DFT results

VMo₂CrN₄ (P6̄m2, no. 187), +5.4% shear deformation between [112̄0] and [0001] by PET-OMAD-S (machine-learned potential) → energy relative to the unstrained cell 20.11 meV/atom, shear stress 13.18 GPa
GePb₃C₃Sn (Pm, no. 6), biaxial ε∥ = +1%, (100) plane by MACE-MPA-0 (machine-learned potential) → energy relative to the unstrained cell 1.817 meV/atom, mean in-plane stress, positive in tension 1.357 GPa
ordered W₀.₇₅Mo₀.₂₅S₂ (Pmm2, no. 25), biaxial ε∥ = -0.5%, (010) plane by PET-OMat-S+D3(BJ) (machine-learned potential) → energy relative to the unstrained cell 0.714 meV/atom, mean in-plane stress, positive in tension -1.346 GPa
Cd₃S₂Se (P3m1, no. 156), uniaxial [0001] strain of +2%, laterally clamped by PBEsol → energy relative to the unstrained cell 2.495 meV/atom, uniaxial stress, positive in tension 1.807 GPa